amorphous InGaZnO4 of low density (5.53 g/cm³), O atom (bonded to 2 In and 1 Ga; 3.59 Å from the defect) at an O vacancy holding two H (charge 0; as two H on metals; the missing O was bonded to 1 In, 1 Ga and 1 Zn; nearest metals Zn at 2.6 Å, In at 2.6 Å, Ga at 2.7 Å, Zn at 2.9 Å and Zn at 3.2 Å) by HSE06 on r2SCAN geometries (remark: such values missed their lab check; a learned potential made the glass) → C_Q (e²qQ/h) of ¹⁷O 5.49 MHz